SrPtAu11 (P-1), Cu at the Au position (next to 11 Au, 1 Pt and 1 Sr), 1 in 22
functional: DFT-r2SCAN
remark: doubtful: the result may have an error that comes from the set-up or the analysis
⟨d⟩ from the doped site to its 13 NNs: 3.095 Å